Simulation summary

## GaGeSiO6 (#3)
PBEsol results
calculated band gap: 0.00 eV